First-principles data

When interstitial phosphorus diffusion in Ti2N (space group No. 136) (in its stable configuration P displaces N and occupies its site, at the highest-energy transition state for 3D diffusion, P coordinated by 6 Ti and 1 N, host N off its regular sites) is calculated with r²SCAN, the closest P-Ti contact is 2.14 Å, the closest P-N contact is 2.77 Å, the P distance to the closest unrelaxed Ti site (occupied sites only) is 1.72 Å and the shortest P–V_N distance is 2.3 Å.